Calculated properties

Q: What does PBEsol give for BiTl<sub>2</sub>OF<sub>5</sub> (space group I4mm, no. 107) (remark: doubtful: two programs disagree under PBEsol)?
A: The electron effective mass m* is 3.00 m_0.

Q: What does LDA give for Al<sub>4</sub>Ga<sub>2</sub>P<sub>5</sub>As (space group P3m1, no. 156)?
A: The electron effective mass m* is 0.33 m_0.

Task: estimate the PBEsol result for TlCaO<sub>6</sub>Br (space group P312, no. 149).
Answer: electron effective mass m* 0.44 m_0

Q: What does r2SCAN give for Al<sub>4</sub>B<sub>2</sub>N<sub>4</sub>AsP (space group Cm, no. 8)?
A: The electron effective mass m* is 0.32 m_0.

Task: estimate the rVV10 result for the lead tin iodide Pb<sub>2</sub>SnI<sub>6</sub> (space group C2/m, no. 12).
Answer: electron effective mass m* 0.31 m_0

Task: estimate the r2SCAN result for Cs<sub>2</sub>AsF<sub>5</sub> (space group I4mm, no. 107).
Answer: electron effective mass m* 1.53 m_0

Q: What does optB86b-vdW give for Sc<sub>2</sub>Ge<sub>2</sub>S<sub>7</sub> (space group C2/m, no. 12)?
A: The electron effective mass m* is 0.28 m_0.

Q: What does rVV10 give for Mo<sub>2</sub>WS<sub>5</sub>Te (space group Cm, no. 8)?
A: The electron effective mass m* is 0.68 m_0.